First-principles data

nickel (space group Fm-3m), vacancy, in the lowest form on its migration path
functional: RPBE
remark: this method missed its lab check
V<sub>rel</sub>: -3.9 Å³

amorphous In-Zn oxide (In:Zn = 1:3), O atom (bonded to 2 In and 2 Zn; 3.57 Å from the defect) at interstitial H (charge +1; as a hydroxyl; nearest metals Zn at 2.5 Å, In at 2.6 Å, Zn at 2.6 Å, Zn at 2.6 Å and Zn at 2.6 Å)
functional: r2SCAN meta-GGA
remark: not checked against measurements; a learned potential made the glass; without the cell's charged background, about 0.2 eV higher per unit of positive charge; with the core hole its sign may differ
initial-state ΔBE(O 1s) vs. the O mean in the defect-free film: 0.23 eV
ΔE<sub>B</sub>(O 1s, initial state) with respect to the same site in the defect-free cell: 0.09 eV

SiGe (F-43m) with Ga on 3.7% of the Si sites (8.7×10²⁰ cm⁻³), ordered alloy, periodic array of neutral dopants, at the undoped r2SCAN lattice, no spin-orbit coupling
functional: r2SCAN meta-GGA
remark: not checked against measurements
Fermi velocity relative to that of the undoped band, corrected for supercell zone folding: 1
Bloch character of the unfolded band at the Fermi energy: 91 %
Ga band character at E<sub>F</sub>: 5.4 %
projected weight of the undoped band on the atom to be replaced, at the Fermi surface: 1.5 %

O-deficient, La-doped monoclinic ZrO<sub>2</sub> (P21/c), 12.5% of cation sites holding La and 3.12% of O sites empty for charge neutrality, clamped to the polar phase's (001) plane at -2% biaxial strain, in its own lowest orientation, one quasi-random Zr28La4O62 cell
functional: r2SCAN+rVV10
volume/cation: 35.31 Å³
average biaxial film stress σ<sub>f</sub> (compressive negative): -8.9 GPa

fluorosilicate glass (SiOF) with 7 atomic percent fluorine (model composition Si<sub>36</sub>F<sub>8</sub>O<sub>68</sub>), reaction Si-F + H2 → Si-H + HF of one molecule with one Si-F bond, at one 1.59 Å bond picked as typical, with the attacked Si bonded to 1 F and 3 O, and the leaving F to 1 Si
functional: r2SCAN on r2SCAN+rVV10 geometries
remark: the same calculation in r2SCAN+rVV10 missed its lab check on reaction energies; the glass is a bond-switching model
reaction energy ΔE (from the isolated molecule and bare glass, byproduct released as gas, negative if favorable): 1.47 eV

Rh (fcc) sigma-3 (111)[1-10] symmetric tilt grain boundary containing Si, one solute atom per 0.75 nm²
functional: RPBE
remark: the same calculation in r2SCAN missed its lab check
lowest segregation energy, referenced to a substitutional site in bulk Rh (negative values favour segregation): -0.06 eV

titanium mononitride (space group Fm-3m), one Cl atom captured by the Ti monovacancy, Cl next to 6 N and 4 Ti, including the vacancy's formation, Cl taken from HCl with release of H2, removed Ti referred to the pure element
functional: PBEsol on rescaled r2SCAN geometries
remark: not checked against measurements
heat of solution without zero-point correction: 10.11 eV
ZPE-corrected solution energy (ZPE from r2SCAN): 10.13 eV

amorphous Ga-Zn oxide (Ga:Zn = 1:5), Ga atom (bonded to 4 O; 3.00 Å from the defect) at interstitial H (charge +1; as a hydroxyl; nearest metals Zn at 2.4 Å, Zn at 2.6 Å, Zn at 2.6 Å, Zn at 3.0 Å and Ga at 3.0 Å)
functional: r2SCAN meta-GGA
remark: not checked against measurements; a learned potential made the glass; without the cell's charged background, about 0.2 eV higher per unit of positive charge; with the core hole its sign may differ
initial-state ΔBE(Ga 1s) vs. the Ga mean in the defect-free film: 0.35 eV
ΔE<sub>B</sub>(Ga 1s, initial state) with respect to the same site in the defect-free cell: 0.10 eV

amorphous In-Ga-Zn-O (In:Ga:Zn = 1:1:2), O atom (bonded to 2 In and 1 Ga; 2.79 Å from the defect) at interstitial H (charge -1; as H on metal; nearest metals Ga at 1.6 Å, Ga at 2.4 Å, In at 2.4 Å, Zn at 2.5 Å and Zn at 3.2 Å)
functional: LAK on r2SCAN geometries
remark: such values missed their lab check; a learned potential made the glass; usually not the lowest form at this charge
¹⁷O quadrupole coupling constant (C_Q): 4.85 MHz

baddeleyite-type hafnium dioxide, complex formed by the O vacancy and Hf-site Al, charge 0, spin 1/2, on the O site with 3 Hf at a mean 2.08 Å, about C1 symmetry, nucleus: Hf with 7 O at 2.05 to 2.25 Å, 3.38 Å from the atom with the most spin
functional: HSE06 hybrid DFT
remark: hardly checked against measurements for such a metal; the orbital term is left out, and may be large; the isotropic part lacks core polarization
isotropic component of the ¹⁷⁷Hf hyperfine tensor: 20.6 MHz
axial hyperfine constant b of hafnium-177 with A∥ = a + 2b: 0.44 MHz

low-density a-InGaZnO<sub>4</sub> (ρ = 5.24 g/cm³), O atom (bonded to 3 In and 1 Ga at 1.97 to 2.20 Å), defect-free, quenched sample 1
functional: LAK on r2SCAN geometries
remark: such values missed their lab check; a learned potential made the glass
¹⁷O quadrupole coupling constant (C_Q): -3.04 MHz

gas-phase dissociative electron attachment e⁻ + InCl2(OPh) → InCl(OPh) + Cl⁻
functional: r2SCAN-D4//ωB97X-D3(BJ)
remark: not checked against measurements
thermochemical onset at 0 K: -0.03 eV

amorphous In-Ga-Zn-O (In:Ga:Zn = 1:3:2), O atom (bonded to 2 In, 1 Ga and 1 Zn; 2.72 Å from the defect) at an O vacancy holding one H (charge -1; as H on metal; the missing O was bonded to 2 In and 1 Ga; nearest metals In at 1.4 Å, In at 1.8 Å, Ga at 2.3 Å, Zn at 3.4 Å and Zn at 3.4 Å)
functional: r2SCAN meta-GGA
remark: not checked against measurements; a learned potential made the glass; metals trap two of the electrons, and in HSE06 such forms are almost never as stable as charge +1; without the cell's charged background, about 0.2 eV higher per unit of positive charge; with the core hole its sign may differ
initial-state ΔBE(O 1s) vs. the O mean in the defect-free film: -0.03 eV
ΔE<sub>B</sub>(O 1s, initial state) with respect to the same site in the defect-free cell: -0.12 eV

Ce-doped polar orthorhombic Hf<sub>0.5</sub>Zr<sub>0.5</sub>O<sub>2</sub> (Pca2₁) with Ce on 3.12% of cation sites, stress-free, one quasi-random Zr16Hf15CeO64 cell, uniform polarization reversal with oxygen crossing the cation planes, through Pbcm
functional: r2SCAN meta-GGA
remark: not checked against measurements
activation barrier for ferroelectric switching: 159.5 meV per formula unit
total energy change on polarization reversal with the dopant configuration frozen: 0.0 meV per formula unit
spontaneous polarization P<sub>s</sub> (half the switched charge along c): 69.2 μC/cm2

gaseous SnMe3(SiH3), name: trimethyl(silyl)tin
functional: CCSD(T)//ωB97X-D3(BJ)
remark: not checked against measurements; the ion is at best metastable
AEA: -0.27 eV
negative-ion vertical detachment energy: 0.94 eV

monoclinic gallia, Ga-site Au, on the 4i site with 6 O neighbours at a mean 2.00 Å
functional: G0W0@r2SCAN + r2SCAN relaxation energies
remark: spin-orbit coupling matters here, and is left out; less sure for a partly filled d or f shell; the host's gap may be too narrow; not converged with the cell's size; not checked against measurements
E(+/0) - E<sub>VBM</sub>: 2.28 eV
E(0/-) - E<sub>VBM</sub>: 3.37 eV
E(-/2-) - E<sub>VBM</sub>: 3.71 eV

gas-phase dissociative electron attachment e⁻ + MgCl(OiPr) → Mg(OiPr)⁻ + Cl
functional: B2GP-PLYP-D3(BJ)//ωB97X-D3(BJ)
remark: not checked against measurements
thermochemical onset at 0 K: 3.57 eV

4H-carborundum, complex formed by H at an interstitial site and Si-site Ge, 4H polytype, charge 0, spin 1/2, on the quasi-cubic site of Si, about Cs symmetry, nucleus: Si with 4 C at 1.89 to 1.91 Å and 1 H at 1.93 Å, 1.93 Å from the atom with the most spin
functional: HSE06 hybrid DFT
remark: this charge is never the stable one; the isotropic part lacks core polarization
eigenvalue of A(²⁹Si) closest to zero: -29.8 MHz
²⁹Si principal hyperfine coupling constant (intermediate in magnitude): -31.8 MHz
largest-magnitude principal value of the ²⁹Si hyperfine tensor: -32.0 MHz

HF<sub>2</sub>⁻-induced Ge–O bond breaking in the oxidized-SiGe model compound Ge(OH)<sub>2</sub>F-OSiH<sub>3</sub> in water, 3 further explicit waters, etchant at 1 mol/L, associative path
functional: r2SCAN-D4/SMD//B3LYP-D4
remark: this method missed its lab check
Gibbs free energy of the fourth transition state (Ge-O bond cleavage) relative to the separated reactants at 25 °C: -7.4 kJ/mol
Gibbs free energy change from the separated reactants to the product complex at 25 °C: -26.8 kJ/mol

tungsten monocarbide (space group P-6m2), freestanding 0.6-nm-diameter nanowire oriented along the [2-1-10] direction, 8 atoms per repeat, as W4C4
functional: r2SCAN meta-GGA
remark: this method missed its lab check on elements' work functions
Φ: 4.80 eV

copper (space group Fm-3m), freestanding 2.32-nm-thick (100)-oriented thin film, 13 atomic layers
functional: RPBE on rescaled r2SCAN geometries
remark: this method missed its lab check on elements' work functions
Φ: 4.31 eV

Si(GeH<sub>3</sub>)<sub>2</sub>F-GeH<sub>3</sub> + HO<sub>2</sub>⁻ reaction in aqueous solution (Si–Ge bond oxidation, SiGe cluster model), 3 further explicit waters, etchant at 1 mol/L, multistep oxidation
functional: r2SCAN-D4/SMD//B3LYP-D4
remark: this method missed its lab check; rough, as its top isn't a saddle; ωB97M-V's barriers for Ge and SiGe are far above those from measured etch rates
activation free energy at 25 °C (largest rise from the reactants or any earlier minimum, on or off the pathway): 42.9 kJ/mol
lg(k/s⁻¹) per bond from Eyring theory at 25 °C and c(etchant) = 1 mol/L: 5.3

alpha-quartz SiO2 (space group P3221), interstitial K, net spin 1 μB at charge 0 and 0 μB at charge -1, in a metastable form at charge -1
functional: DD-r2SCAN
remark: one charge is never the lowest (negative U)
E(0/-) - E<sub>VBM</sub>: 9.11 eV
E<sub>CBM</sub> - E(0/-): 1.47 eV

gas-phase dissociative electron attachment e⁻ + iPr → CH3CH + CH3⁻, parent molecule: isopropyl radical
functional: PBE0-D3(BJ)//ωB97X-D3(BJ)
remark: not checked against measurements; a ground state's spin is unsure
thermochemical onset at 0 K: 4.24 eV

amorphous In-Ga-O with In:Ga = 1:2, Ga atom (bonded to 5 O; 2.66 Å from the defect) at interstitial H (charge -1; as a hydroxyl; nearest metals Ga at 2.5 Å, In at 2.6 Å, Ga at 2.7 Å, In at 2.7 Å and In at 3.5 Å)
functional: LAK on r2SCAN geometries
remark: such values missed their lab check; a learned potential made the glass; metals trap two of the electrons, and in HSE06 such forms are almost never as stable as charge +1; includes a lasting rearrangement of the glass
⁷¹Ga NMR quadrupolar coupling parameter C_Q: 12.7 MHz

the aqueous cleavage of the Si-N bond of Si(NHSiH3)3-NH2 (a cluster model of silicon nitride) by NH2O⁻, 3 further explicit waters, etchant at 1 mol/L, associative path
functional: ωB97M-V/SMD//B3LYP-D4
remark: this method missed its lab check; the change with temperature is unreliable; a lower path may exist; ωB97M-V's Si-N barriers are far below those from measured etch rates
ΔG‡(80 °C, largest rise from reactants or any earlier minimum): 76.9 kJ/mol
lg(k/s⁻¹) per bond from Eyring theory at 80 °C and c(etchant) = 1 mol/L: 1.5

the reaction Ir(acac)(CO)* → Ir(CO)* + acac* on Ir(211), acac: acetylacetonate
functional: harmonic transition-state theory on r2SCAN+rVV10//rev-vdW-DF2
remark: the same calculation in rev-vdW-DF2 missed its lab check on barriers; the barrier may be too low, as DFT didn't follow the whole path
log10(k<sub>f</sub>/s⁻¹) at 200 °C: 9.4
log10(k<sub>f</sub>/s⁻¹) at 300 °C: 10.3
log10(k<sub>f</sub>/s⁻¹) at 400 °C: 10.9
log10(k<sub>rev</sub>/s⁻¹) at 300 °C, per site at unit coverages: 5.8

the gas-phase abstraction AlH(CH3)2 + NH2 → AlH(CH2)(CH3) + NH3
functional: transition-state theory with Eckart tunneling on ωB97M-V//ωB97X-D3(BJ)
remark: overstated, as the saddle lies below the reactants
log10 of the bimolecular rate constant in cm³/(molecule·s) at 100 °C (high-pressure limit): -10.1
log10 of the bimolecular rate constant in cm³/(molecule·s) at 200 °C (high-pressure limit): -10.7
log10 of the bimolecular rate constant in cm³/(molecule·s) at 300 °C (high-pressure limit): -11.1
log10 of the bimolecular rate constant in cm³/(molecule·s) at 400 °C (high-pressure limit): -11.3

gas-phase DEA channel Pd(allyl) + e⁻ → allyl⁻ + Pd
functional: B2GP-PLYP-D3(BJ)//ωB97X-D3(BJ)
remark: not checked against measurements
thermochemical onset at 0 K: 1.31 eV

O adsorbed on free-standing monolayer 1T-PtS<sub>2</sub>
functional: dielectric-dependent range-separated hybrid r2SCAN
remark: such values missed their lab check
E(+/0) - E<sub>VBM</sub>: 0.11 eV
E<sub>CBM</sub> - E(+/0): 3.05 eV
charge-state transition energy E(+1/0) on the absolute vacuum scale: -7.16 eV

Ge-doped rutile TiO<sub>2</sub> (1 Ge replacing Ti in 8 formula units), (101) film clamped to the lattice of MoO2, space group P1
functional: GGA-PBEsol
remark: not checked against measurements
lowest zone-center optical phonon frequency of the 24-atom cell without LO-TO splitting: 60 1/cm
maximum zone-center optical frequency ω<sub>max</sub> for the 24-atom cell excluding LO-TO splitting: 759 1/cm

amorphous In-Ga-O with In:Ga = 1:1, In atom (bonded to 5 O; to 6 O without the defect; 3.92 Å from the defect) at an O vacancy (charge +2; the missing O was bonded to 1 In and 2 Ga; nearest metals In at 2.1 Å, Ga at 2.2 Å, Ga at 2.3 Å, Ga at 2.7 Å and Ga at 3.2 Å)
functional: r2SCAN meta-GGA
remark: not checked against measurements; a learned potential made the glass; includes a lasting rearrangement of the glass; without the cell's charged background, about 0.2 eV higher per unit of positive charge; with the core hole its sign may differ
initial-state ΔBE(In 1s) vs. the In mean in the defect-free film: 0.55 eV
ΔE<sub>B</sub>(In 1s, initial state) with respect to the same site in the defect-free cell: 0.19 eV